YFeAl4 [Pmma] by r2SCAN meta-GGA → ΔEf -0.39 eV/atom
galena (PbS) [Fm-3m] by r2SCAN+rVV10 → ΔEf -0.67 eV/atom; vs lab value: formation enthalpy -100 kJ/mol (298 K)
scandium bismuth telluride Sc2BiTe [P63/mmc], no spin by r2SCAN+rVV10 → ΔEf -1.10 eV/atom
Ga7Mg16Ag8SbTe32 [I-42m] by HSEsol → ΔEf -0.65 eV/atom
olivine cobalt orthosilicate by r2SCAN meta-GGA → ΔEf -1.93 eV/atom; vs lab value: formation enthalpy -1412 kJ/mol (olivine, 298.15 K)
V2MoRu [Fm-3m] by GGA-PBEsol → ΔEf -0.26 eV/atom
NaCu7In8S16 [I-4] by r2SCANh → ΔEf -0.72 eV/atom
Bi4As2Se3 [P-3m1] by r2SCAN+rVV10 → ΔEf -0.23 eV/atom
ReZnB4C16N16 [P-3m1] by r2SCAN+rVV10 → ΔEf 0.23 eV/atom
radium indium oxide Ra8In8O19 [Cm] by HSE06 hybrid DFT → ΔEf -1.96 eV/atom
GaLa3SeBr2 [P4/mmm] by r2SCAN+rVV10 → ΔEf -1.68 eV/atom
Na2AuBi [Cmcm] by r2SCAN meta-GGA → ΔEf -0.45 eV/atom
lanthanum osmium antimonide LaOs4Sb12 [Im-3] by r2SCAN+rVV10 → ΔEf -0.26 eV/atom
barium iridium germanide BaIr3Ge2 [P6/mmm] by r2SCAN meta-GGA → ΔEf -0.50 eV/atom
SrIn intermetallic [Fdd2] by r2SCAN meta-GGA → ΔEf -0.56 eV/atom
ordered Hf0.25Zr0.75O2 [P1] by r2SCAN meta-GGA → ΔEf -3.76 eV/atom
cesium sodium aluminum phosphide Cs2NaAlP2 [Ibam] by r2SCAN+rVV10 → ΔEf -0.72 eV/atom
Hf6Sr24O35Se [P1] by r2SCAN meta-GGA → ΔEf -3.16 eV/atom
mercury neptunium oxide Hg2NpO4 [P21/c] by r2SCAN+rVV10 → ΔEf -1.86 eV/atom
Na4OBr2 [I4/mmm] by r2SCAN meta-GGA → ΔEf -1.64 eV/atom
β-UNiO4 by r2SCAN+U+rVV10 → ΔEf -2.62 eV/atom
SrIn2Bi2 intermetallic [P63/mmc] by GGA-PBEsol → ΔEf -0.35 eV/atom
ThIr3 intermetallic [R-3m] by r2SCAN meta-GGA → ΔEf -0.72 eV/atom
yttrium tungsten oxide YWO4 [Cmmm] by r2SCAN meta-GGA → ΔEf -2.87 eV/atom
B2 YAu [Pm-3m] by r2SCAN meta-GGA → ΔEf -0.92 eV/atom
Rb2Zn3S4 [Ibam] by r2SCAN meta-GGA → ΔEf -1.16 eV/atom
K2BaBr6 [P-1] by r2SCAN+rVV10 → ΔEf -1.71 eV/atom
TbCuGa2 [Cmcm] by r2SCAN meta-GGA → ΔEf -0.57 eV/atom
Sb3AsTe3 [R3m] by r2SCAN+rVV10 → ΔEf -0.07 eV/atom
titanium cadmium oxide Ti3Cd3O [Fd-3m] by r2SCAN meta-GGA → ΔEf -0.69 eV/atom
TiIrZn [P-3m1] by r2SCAN meta-GGA → ΔEf -0.59 eV/atom
Ca7CdIn16O32 [P-43m] by r2SCANh → ΔEf -2.18 eV/atom